| compound | space group | theory | remark | energy of mixing from Ca2Ir2GaSi and Ca2Ir2GaGe in the P4mm structure [meV/atom] |
|---|---|---|---|---|
| Ca4Ir4Ga2SiGe | I4mm | DFT (LDA) | doubtful: it includes the strain energy of another functional's geometry | -0.765 |